* SiH2Cl2 adsorbed on bare Pt(111), coverage 0.94 per nm², reacted: split into SiCl2 (on Pt) and 2 × H (on Pt), 2 Si-H bonds opened: r²SCAN+rVV10 change in nonlocal dispersion energy on adsorption -0.45 eV
* SiH2N(CH3)2/Mo(321): RPBE//rev-vdW-DF2 (remark: the same calculation in rev-vdW-DF2 missed its lab check) formation energy relative to CH4(g), NH3(g), SiH4(g) and H2(g) 0.27 eV
* Au (Fm-3m), Ru migration by the vacancy mechanism, path: the lowest for long-range travel, on Au's site, paired with a vacancy of Au: PBEsol (remark: a rival form or path lies close; it may have changed its form; this method missed its lab check) lowest migration barrier over all orientations under -2% biaxial strain in the (111) plane 1.692 eV
* bare rutile TiO2(110), C atom (in C6H18HfN3; bonded to 3 H and N; one of 6 alike) of the adsorbed product of the step Hf(NMe2)4 → Hf(NMe2)3* + NMe2*, coverage 0.87 per nm²: r²SCAN ΔSCF on r²SCAN+rVV10 geometries (remark: its lab check passed, but had no case like this; the product may have lower forms) C 1s binding energy (referenced to the vacuum level of the adsorbate-free surface, calibrated to one measured line) 290.88 eV
* the gas-phase dissociation IrCp(CO)(PH3)⁻ → IrCp(PH3)⁻ + CO: ωB97M-V//ωB97X-D3(BJ) (remark: not checked against measurements; the ion is at best metastable; a dipole-bound anion wouldn't show in this basis) dissociation energy at 0 K 1.82 eV
* clean (0001) facet of Ru, reaction Ru(dmpd)2 → C14H21Ru* + H* (by C-H scission; Ru(dmpd)2 = bis(2,4-dimethylpentadienyl)ruthenium) at a full inhibitor layer of bis(dimethylamino)dimethylsilane (bound by SiMe2(NMe2)2 → SiC6H17N2* + ½ H2; 1.9 per nm²), less one molecule per cell,, A = 1.57 nm², P = 10 Pa: transition-state theory on optB88-vdW//r²SCAN+rVV10 (remark: not checked against measurements; a higher saddle may lie on the way; a spectator ligand has slipped on or left its metal; an unconfirmed saddle; the inhibitors move aside, over an unknown barrier; with estimated vibrations) decadic logarithm of the reverse reaction rate constant, k in s⁻¹, at 250 °C 10.3, log10 of the reaction probability per impingement at T = 250 °C -0.1
* Si-rich antiphase boundary on (1 1 1) with displacement vector 1/2[1 0 0] in fluorite CoSi2: PBEsol (remark: not checked against measurements) APB formation energy per unit area, elemental Si as the reservoir 0.342 J/m^2
* elementary step cyclo[CH2CH2CHCHCH2CHCHCH]* → cyclo[CH2CHCHCHCH2CHCHCH]* + H* on the Rh(111) surface: r²SCAN+rVV10//rev-vdW-DF2 (remark: not checked against measurements; the slab's lower magnetic state isn't used) surface reaction energy ΔE, each adsorbate in its own cell -0.50 eV